Simulation summary

We ran HSE06 hybrid DFT on interstitial H near the interface of amorphous Al2O3 on bixbyite In2O3(001) (4.9 Å into the amorphous Al2O3 from interface 2, bonded to 1 O at charge +1, bonded to 2 Al at charge -1) (remark: one site in one model; a metastable level; this method missed its lab check) and found that its 0/-1 transition level above the VBM of bixbyite In₂O₃ is 2.46 eV, its transition level below conduction band of bixbyite In2O3 (0/-1) is 0.15 eV, its defect level (0/-1) above E_V of a-Al₂O₃ is 2.19 eV and its thermodynamic transition level (0/-1), energy below the conduction band minimum of amorphous Al₂O₃ is 3.25 eV.